Simulation summary

Al (Fm-3m), Mo-H pair (Mo on Al's site and interstitial H), 108-site supercell by RPBE on rescaled r²SCAN geometries (remark: not checked against measurements; only an order of magnitude, with no vibrational entropy) => log10 of the equilibrium association constant K = [XY]/([X][Y]) in dilute solution at 100 °C (pair and free-solute concentrations per host atom) 3.3
Ru (P63/mmc), Ti-P pair (Ti on Ru's site and P on Ru's site), 96-site supercell by RPBE on rescaled r²SCAN geometries (remark: not checked against measurements; the interaction reaches far, so further shells and periodic images may matter; only an order of magnitude, with no vibrational entropy) => log10 of the equilibrium association constant K = [XY]/([X][Y]) in dilute solution at 100 °C (pair and free-solute concentrations per host atom) 3.5, log10 of the equilibrium association constant K = [XY]/([X][Y]) in dilute solution at 400 °C (pair and free-solute concentrations per host atom) 2.3